Formula, System, Theory, Remark, A_iso(¹³C) [MHz], b(¹³C) (where A∥ = a + 2b) [MHz]
diamond (C), "O_{C}–Sn_{C} center, charge -1, spin 1/2, about C1 symmetry, nucleus: C with 3 C at 1.48 to 1.50 Å and 1 Sn at 2.52 Å, with the most spin", r²SCAN on HSE06 geometries, in a test radical the isotropic part was over 25% off the all-electron value, 194, 75.8